crystal  case  functional  remark  core-level O 1s binding-energy shift (relative to the same atom without the defect) [eV]
m-phase HfO2(010) film between TiN(001) contacts with 7.5 added oxygen atoms per square nanometer  O atom (bonded to 1 Al at 1.83 Å and 2 Hf at 2.02 to 2.19 Å; bonded to the added Al; 1.9 Å into the monoclinic HfO2(010) from the electrode's outer plane) at Al on Ti's site (in the electrode's outer plane) in a stack  r2SCAN ΔSCF  atoms' shifts narrowly missed their lab check; one small model of the interface  0.13